{"compound": "cubic zirconium(III) nitride (ZrN)", "space_group": "Fm-3m", "system": "random distribution of nitrogen vacancies, 12% of N sites, equivalent to 5.8 per 100 total lattice sites", "method": "r2SCAN on PBEsol geometries", "rough share of the projected density of states at the Fermi level (on Zr) [%]": 85, "rough share of the projected density of states at the Fermi level (on N) [%]": 15}
{"compound": "Q³ α-cristobalite SiO2(101) surface (4.9 SiOH nm⁻²)", "system": "band of the O-H stretch of OH bonded to Si (the lower in wavenumber of 2 such; one mode per cell) at the reacting site after the step O-Hf(C5H5)(NMe2)2* → O-HfH(C5H5)(NMe2)* + MeN=CH2 (earlier: HfCp(NMe2)3 binds at O-H and loses NMe2 as HNMe2), in-plane cell area of 1.6 nm²", "method": "r2SCAN+rVV10", "remark": "such values missed their lab check in r2SCAN+rVV10; the product may have lower forms", "harmonic wavenumber [cm-1]": 3459, "anharmonic wavenumber (Morse estimate) [cm-1]": 3210, "harmonic wavenumber with D in place of H [cm-1]": 2524}
{"compound": "CH2CHC adsorbed on Si-terminated C49-TiSi2(021) (axes a < c < b)", "method": "rev-vdW-DF2", "remark": "this method missed its lab check", "formation energy (against CH4(g) and H2(g)) [eV]": 2.86}
{"compound": "Al(111) with 0.9×10¹⁴ cm⁻² I adsorbed on the terrace", "system": "etch step *AlI2 + *I → AlI3(g) (the Al is an adatom, and takes I from the terrace), surface area of 1.10 nm² per cell", "method": "RPBE//r2SCAN+rVV10", "remark": "not checked against measurements", "reaction energy (to the separated products) [eV]": 0.51, "reaction energy (to the adsorbed products, before desorption) [eV]": -0.16, "desorption energy of the gaseous product [eV]": 0.66}
{"compound": "gas-phase dissociation WCpH → WCp + H", "method": "CCSD(T)//ωB97X-D3(BJ)", "remark": "not checked against measurements; a ground state's spin is unsure; a structure keeps a stray imaginary mode", "bond dissociation energy at 0 K [eV]": 3.53}
{"compound": "tetragonal dicobalt boride (Co2B)", "space_group": "I4/mcm", "method": "RPBE//rev-vdW-DF2", "remark": "not checked against measurements", "harmonic free energy of formation at 200 °C [eV/atom]": -0.242, "harmonic free energy of formation at 300 °C [eV/atom]": -0.244, "harmonic free energy of formation at 400 °C [eV/atom]": -0.247}
{"compound": "clean (111) surface of bixbyite Y2O3", "system": "reaction Y(HCOO)* + HCOOH(g) → Y(HCOO)2* + H* (on O) at a top Y atom (originally bonded to 5 O), surface area of 1.94 nm² per cell", "method": "ωB97M-V//r2SCAN+rVV10", "remark": "not checked against measurements; a state may be metastable", "reaction energy of the ligand's uptake [eV]": -2.34}
{"compound": "(2×1)-reconstructed Si(100) surface with each dimer atom capped by a single H", "system": "band of the C-H stretch of CH bonded to two C and Hf (5 modes per cell) at the reacting site after the step Si-H* + HfCp(NMe2)3 → Si-Hf(C5H5)(NMe2)2* + HNMe2, in-plane cell area of 1.2 nm²", "method": "r2SCAN+rVV10", "remark": "the product may have lower forms", "harmonic wavenumber (intensity-weighted mean) [cm-1]": 3213, "anharmonic wavenumber (Morse estimate) [cm-1]": 3088, "harmonic wavenumber with D in place of H [cm-1]": 2380}